DFT results

Calculations on LaMg2Au4In (R-3m) with r²SCAN yield a N(E_F) with SOC of 0.45 per eV per atom.

With r²SCAN, we obtain for LaYAu₄ intermetallic (C2/m, #12) a N(E_F) with SOC of 0.45 per eV per atom.

Calculations on Sr₂MgSn intermetallic (Fm3̄m, #225) with r²SCAN yield a N(E_F) with SOC of 0.27 per eV per atom.

Calculations on SrPt2GeSb (P21/m) with r²SCAN yield a N(E_F) with SOC of 0.39 per eV per atom.

With r²SCAN, we obtain for CaZrPt₂Ga₂ intermetallic (P3̄m1, #164) a N(E_F) with SOC of 0.52 per eV per atom.

Calculations on Ta5Cu4Si4 (I4/m) with r²SCAN yield a N(E_F) with SOC of 0.27 per eV per atom and a cohesive energy including spin-orbit coupling of 6.01 eV per atom.

With r²SCAN, we obtain for the strontium platinum indium antimonide Sr₂Pt₄In₃Sb (P4̄m2, #115) a N(E_F) with SOC of 0.35 per eV per atom.

Calculations on TaRh2Cu (Fm-3m) with r²SCAN yield a N(E_F) with SOC of 0.22 per eV per atom and a cohesive energy including spin-orbit coupling of 5.98 eV per atom.